Simulation summary

At the DFT-PBE level, ordered Sn0.5Ge0.5Se0.5Te0.5 [Pmm2] ((001) biaxial strain, ε = +1.5%) shows a strain energy E_s of 3.414 meV atom⁻¹ and an average of the two in-plane principal stresses (tension taken as positive) of 1.228 GPa. According to MACE-MPA-0 (machine-learned potential), the Mo-Pb compound MoPb2 [P6422] (uniaxial strain ε = -1.5% along [1-100]) has a strain energy E_s of 1.122 meV atom⁻¹ and a σ_uniaxial (tensile > 0) of -1.119 GPa. At the PET-OMAD-S (machine-learned potential) level, InBP2 [P-4m2] (+4.5% biaxial strain in (001), no Poisson relaxation) shows a strain energy E_s of 43.50 meV atom⁻¹ and an average of the two in-plane principal stresses (tension taken as positive) of 8.056 GPa. At the WC level, γ-titanium monohydride [P42/mmc] ((001) biaxial strain, ε = -2.4%) (remark: doubtful) shows a strain energy E_s of 7.500 meV atom⁻¹.